When Al(N(CH3)2)Cl adsorbed on Al-terminated NiAl(100) is calculated with rev-vdW-DF2, the net Bader charge on the adsorbate is -0.68 e, the work function change on adsorption (one adsorbate per 1.0 nm²) is 0.29 eV and the highest harmonic wavenumber of the adsorbate is 3000 cm-1.
We ran r²SCAN+rVV10 on SiMe4 adsorbed on bare Cu(100) (coverage 0.99 per nm², intact) and found that its net Bader charge on the adsorbate is -0.04 e and its work function change on adsorption is -0.41 eV.
We ran r²SCAN+rVV10 on TaCl5 adsorbed on bare Al(111) (coverage 0.91 per nm², intact) (remark: some Bader basins are ill defined) and found that its net Bader charge on the adsorbate is -1.88 e.
When Al(hfac)I adsorbed on Al/Cu-terminated θ-CuAl2(101) (hfac: hexafluoroacetylacetonate) is calculated with rev-vdW-DF2, the net Bader charge on the adsorbate is -1.19 e, the work function change on adsorption (one adsorbate per 1.88 nm²) is 0.40 eV and the highest harmonic wavenumber of the adsorbate is 3102 cm-1.
We ran rev-vdW-DF2 on an adsorbed hydrogen atom on an iridium (211) surface already carrying 2.2 cyclopentadienyl ligands per square nanometer (1.82 nm² cell) and found that its net Bader charge on the adsorbate is -0.14 e, its work function change on adsorption is 0.05 eV and its highest harmonic wavenumber of the adsorbate is 2052 cm-1.
We ran r²SCAN+rVV10 on C2H4 adsorbed on Si0.5Ge0.5(100) with OH on the Si and H on the Ge of each dimer, on alternate sides of the row (coverage 0.82 per nm², intact) (remark: one random arrangement of the alloy; at best metastable, as a reacted form is lower in r2SCAN+rVV10) and found that its net Bader charge on the adsorbate is 0.03 e and its vacuum level shift on adsorption is -0.08 eV.
We ran rev-vdW-DF2 on CH2OH adsorbed on Mo(110) precovered with 12.5 CO per nm² (1.12 nm² cell) and found that its net Bader charge on the adsorbate is -0.31 e, its work function change on adsorption is 0.02 eV and its highest harmonic wavenumber of the adsorbate is 3327 cm-1.
When TaCl5 adsorbed on Si-terminated TaSi2(10-12) precovered with 17.7 Ta per nm² (1.53 nm² cell) is calculated with rev-vdW-DF2 (remark: the surface itself rearranges; an adsorbed state may be short-lived; it may split as it lands; the layer has a lower arrangement that the search missed), the net Bader charge on the adsorbate is -1.75 e, the work function change on adsorption is 0.55 eV and the highest harmonic wavenumber of the adsorbate is 303 cm-1.
We ran r²SCAN+rVV10 on O3 adsorbed on Ge(100)-(2×1), with one SH and one H on each dimer, and every SH on the same side of the row (coverage 0.78 per nm², intact) (remark: at best metastable, as a reacted form is lower in r2SCAN+rVV10; a bond of the surface opens) and found that its net Bader charge on the adsorbate is -1.34 e and its vacuum level shift on adsorption is 0.02 eV.
We ran r²SCAN+rVV10 on Sn(NMe2)4 adsorbed on α-cristobalite SiO2(101) with 4.9 F per nm² (coverage 0.61 per nm², intact) and found that its net Bader charge on the adsorbate is 0.11 e and its vacuum level shift on adsorption is -1.09 eV.
We ran rev-vdW-DF2 on Al(C2H5)3 adsorbed on Al-terminated RuAl(100) precovered with 1.9 chd per nm² (1.61 nm² cell, chd: 1,3-cyclohexadiene) and found that its net Bader charge on the adsorbate is -0.34 e, its work function change on adsorption is -0.07 eV and its highest harmonic wavenumber of the adsorbate is 3002 cm-1.
We ran r²SCAN+rVV10 on Zr(NEtMe)4 adsorbed on bare InP(110) (coverage 0.51 per nm², intact) and found that its net Bader charge on the adsorbate is 0.10 e and its vacuum level shift on adsorption is -0.92 eV.
We ran r²SCAN+rVV10 on RuO4 adsorbed on the clean Ti(0001) surface (coverage 0.84 per nm², intact) (remark: partly dissociated, with a bond stretched by over 18%; the slab's magnetism is unchecked; the slab's magnetism is probably much exaggerated; at best metastable, as a reacted form is lower in r2SCAN+rVV10; some Bader basins are ill defined) and found that its net Bader charge on the adsorbate is -3.23 e.
We ran r²SCAN+rVV10 on SiH2I2/hydroxylated bixbyite In2O3(111), bridging OH density 3.4 nm⁻² (coverage 0.56 per nm², intact) (remark: at best metastable, as a reacted form is lower in r2SCAN+rVV10) and found that its net Bader charge on the adsorbate is 0.13 e and its vacuum level shift on adsorption is 1.11 eV.
We ran r²SCAN+rVV10 on TaCl5 adsorbed on chlorinated monoclinic HfO2(-111), with 2.3 terminal Cl and 6.9 bridging Cl per nm² (coverage 0.76 per nm², intact) and found that its net Bader charge on the adsorbate is -0.06 e and its vacuum level shift on adsorption is 0.40 eV.
When RhCl(CO)2 adsorbed on Rh(211) with an B precoverage of 10.3 nm⁻² (1.07 nm² cell) is calculated with rev-vdW-DF2 (remark: it may split as it lands), the net Bader charge on the adsorbate is -0.65 e, the work function change on adsorption is 0.39 eV and the highest harmonic wavenumber of the adsorbate is 1861 cm-1.